Computed values

HSE run on TiIrPt in P63/mmc finished: theoretical band gap = 0.0 eV
HISS run on rhombohedral Ni₄Sn₂YZn(112̄0) slab in R3̄m, 6.3 Å film (remark: doubtful) finished: average DOS within approximately ±0.2 eV of the Fermi level = 0.399 states/eV per atom
PET-OMat-S (machine-learned potential) run on monoclinic Hf₃Se₆Te₂Zr in P2/m, Hᵢ[0] center, 24-atom cell, from the pure elements (remark: doubtful: it includes the strain energy of another functional's geometry) finished: defect formation enthalpy ΔHf = 0.7 eV
GGA-PBEsol run on orthorhombic Au₁₃Cu₃ in Amm2, Pt_Au center (site 4 of 7), 1 in 26 finished: average DOS within approximately ±0.4 eV of the Fermi level = 0.293 states/eV per atom